With optB86b-vdW, we obtain for a β-nickel monoaluminide(110) slab (16.2 Å thick film) (remark: doubtful: it includes the strain energy of another functional's geometry) a surface energy of 1.8 J/m^2.